According to HISS, CsI4K2Tl (P2/m, #10) has a calculated E_g^dir of 4.563 eV, a shear modulus (VRH average) of 5.60 GPa, a Hill-averaged Young's modulus of 14.50 GPa, a VRH Poisson's ratio of 0.293, a polycrystalline longitudinal sound velocity of 2.191 km/s and a v_t (polycrystal) of 1.185 km/s.

At the PET-OMat-S (machine-learned potential) level, MoGeSi (C2/c) shows a lowest optical phonon frequency at Γ (imaginary shown as negative) of 120.7 1/cm.

At the DFT-LDA level, Sc3S2 (R-3m) (+2.25% shear strain between [11-20] and [0001]) shows a mean density of states in a window of roughly ±0.2 eV centred on E_F of 0.939 states/eV per atom, an E(ε) − E(0) of 1.501 meV/atom and a shearing stress of 1.172 GPa.

According to rMS-RPBEl, ordered Ba0.75Ca0.25 (Fm-3m, #225) (cell parameters taken from Ba3Sr) has a mean density of states in a window of roughly ±0.2 eV centred on E_F of 1.717 states/eV per atom.

According to vdW-DF3-opt1, Li7O2I3 (I4/mmm) (on the lattice of Li7O2Br3) has a calculated E_g^dir of 4.489 eV.

At the HISS+SOC level, CdH6IrNa (F-43m, #216) (pressure: 7.5 GPa) shows a calculated E_g^dir of 5.606 eV.

At the DFT (PBEsol) level, MgMn3STe3 (C2, #5) shows a magnetization M of 0.00 μB per atom.

At the r2SCAN meta-GGA level, GaAlB2P4 (Pm) (-2.4% biaxial strain in the (100) plane, other dimensions held) (remark: without LO-TO splitting) shows a highest-frequency Γ mode without LO–TO splitting of 759 1/cm.